DFT results

## Pb4 S1 Se2 Te1 (space group F222, #22)
MS1 results
calculated smallest direct gap: 0.304 eV

## K3Ag3SbAs (space group R3m), at 4.5 GPa
evGW0@PBEsol results
calculated smallest direct gap: 1.358 eV
median energy of the optical transitions: 3.364 eV

## hexagonal strontium nickelate (space group P6₃/mmc, #194), at 9 gigapascals
DFT-PBEsol results
calculated smallest direct gap: 1.160 eV

## cesium bromide (space group Pm3̄m, #221), at the lattice parameters of TlBr
WC results
calculated smallest direct gap: 4.464 eV
expt.: unstrained CsBr (CsCl type, Pm-3m): band gap 7.3 eV (mostly low-temperature values)

## C₄H₃Cl₂NS (space group P2₁/c, #14)
DFT (LDA) results
calculated smallest direct gap: 3.048 eV

## ordered Al₀.₅Ga₀.₅Te (space group Cm, #8), (001)-plane biaxial strain: +1.5%
HSE06+D3 results
calculated smallest direct gap: 1.448 eV
hole mass (harmonic mean over directions): 0.317 m_e
energy relative to the unstrained cell: 3.331 meV/atom
mean in-plane stress, positive in tension: 1.215 GPa

## Cs2RbKCd4P4 (space group C2/m)
DFT-r2SCAN results
calculated smallest direct gap: 0.672 eV

## AgGa₄AlSe₈ (silver gallium aluminum selenide) (space group P4̄2m, #111), at the lattice parameters of AgIn₄AlSe₈
DFT-HSE06 results
calculated smallest direct gap: 1.279 eV

## K2PdF6 (space group Fm-3m)
DFT-HSE06 results
calculated smallest direct gap: 4.640 eV
shear modulus (Hill average): 9.09 GPa
Young's modulus (Hill average): 23.55 GPa
elastic constant C11: 31.68 GPa
elastic constant C12: 12.93 GPa
elastic constant C44: 8.91 GPa

## BaSnCl₄ (barium tin chloride) (space group P4/mmm, #123)
r²SCANh results
calculated smallest direct gap: 4.500 eV

## Bi4 Ge1 Se8 Sn1, two-dimensional crystal, ε_biax = +2% in plane
mTASK results
calculated smallest direct gap: 0.424 eV

## YScRh₂Te₂ (yttrium scandium rhodium telluride) (space group P4̄m2, #115)
DFT-HSE06 results
calculated smallest direct gap: 0.917 eV

## scandium pyrogermanate (space group C2/m, #12), at 9 gigapascals
GW (G₀W₀@HSE06) results
calculated smallest direct gap: 7.590 eV

## SO3 (space group P21/c), +1% biaxial strain in the (001) plane
r²SCAN+D3(BJ) results
calculated smallest direct gap: 6.191 eV

## Mg3Pb5S8 (space group R3m), on the lattice of Mg3Cd5S8
DFT-HSE06 results
calculated smallest direct gap: 0.970 eV

## Ca₂TiO₄ (calcium titanium oxide) (space group P4₁22, #91)
DD-RSH-CAM results
calculated smallest direct gap: 6.563 eV

## NaAg3TiTe4 (space group P-43m)
DFT-HSE06 results
calculated smallest direct gap: 2.027 eV

## octahydridosilsesquioxane (Si₂O₃H₂)
HSE06+D3 results
calculated smallest direct gap: 8.253 eV
median energy of the optical transitions: 13.73 eV

## In₂ZrCl₆ (indium zirconium chloride) (space group P3̄1m, #162), at 3 gigapascals
LDA (VWN) results
calculated smallest direct gap: 1.635 eV

## Ge2 In1 O7 Sc1 (space group C2, #5), at the lattice parameters of YScGe₂O₇
DFT-PBEsol results
calculated smallest direct gap: 2.712 eV

## Ga₂AlAs₃ (gallium aluminum arsenide) (space group Cm, #8)
WC results
calculated smallest direct gap: 0.621 eV

## InSnTe (indium tin telluride) (space group R3̄m, #166)
revPBE0 results
remark: doubtful
calculated smallest direct gap: 0.679 eV

## ruthenium tetroxide (space group C2/c, #15), at 1.5 gigapascals
GW (G₀W₀@r²SCAN) results
calculated smallest direct gap: 5.242 eV
median energy of the optical transitions: 8.208 eV

## matlockite-type BaFI (space group P4/nmm)
optB88-vdW results
calculated smallest direct gap: 4.476 eV